Simulation summary

DFT-PBEsol predicts that orthorhombic Zr6Ag3AlIn2 [Cmmm, no. 65] has a K0 of 112 GPa.